Calculated properties

## BaSn2Bi in Cm
r2SCAN+rVV10 results
enthalpy of formation: -0.55 eV/atom

## In24RuAs7Se24 in P1
r2SCAN+rVV10 results
enthalpy of formation: -0.52 eV/atom

## barium manganate(V) in R-3m
DFT (r2SCAN) results
enthalpy of formation: -2.56 eV/atom

## Ni2VTe3 in P63/mmc
DFT (r2SCAN) results
enthalpy of formation: -0.25 eV/atom

## antiperovskite La3SnC
DFT (r2SCAN) results
enthalpy of formation: -0.62 eV/atom

## SbSiTe3 in P-31m
HSE06+D3 results
enthalpy of formation: -0.12 eV/atom

## Ti2Ge3 in Cmce
DFT (r2SCAN) results
enthalpy of formation: -0.41 eV/atom

## Ca8Mg8SiO4(AsO4)7F8 in C2
r2SCANh results
enthalpy of formation: -2.78 eV/atom

## orthorhombic CsCu5S3
DFT (r2SCAN) results
enthalpy of formation: -0.48 eV/atom

## ZrNiGe2 in P4/nmm
DFT-PBEsol results
enthalpy of formation: -0.66 eV/atom

## InPF6 in R-3m
DFT (r2SCAN) results
enthalpy of formation: -2.63 eV/atom

## Ag3ScCl6 in R-3
r2SCAN+rVV10 results
enthalpy of formation: -1.39 eV/atom

## Nb6PtAu in Pm-3
DFT (r2SCAN) results
enthalpy of formation: -0.30 eV/atom

## Sr3Al2P4 in C2/c
r2SCAN+rVV10 results
enthalpy of formation: -1.19 eV/atom

## magnesium orthovanadate in R-3m
DFT (r2SCAN) results
enthalpy of formation: -2.82 eV/atom

## Ho2CF2 in P-3m1
r2SCAN+rVV10 results
enthalpy of formation: -2.80 eV/atom

## breathing pyrochlore CuGaCr4S8
DFT (r2SCAN) results
enthalpy of formation: -0.99 eV/atom

## PrScGe in I4/mmm
DFT (r2SCAN) results
enthalpy of formation: -0.83 eV/atom

## Ti2Ni3Cu3 in R32
DFT (r2SCAN) results
enthalpy of formation: -0.26 eV/atom

## AgCdAsO4 in Pnma
DFT (r2SCAN) results
enthalpy of formation: -1.17 eV/atom

## CaCoTi(PO4)3 in R3c
DFT (r2SCAN) results
enthalpy of formation: -2.57 eV/atom

## TlLa5Se8 in I-4
r2SCAN+rVV10 results
enthalpy of formation: -2.16 eV/atom

## Y13Mg2 in C2/m
DFT (r2SCAN) results
enthalpy of formation: 0.03 eV/atom

## HfCoZn in Imma
DFT (r2SCAN) results
enthalpy of formation: -0.23 eV/atom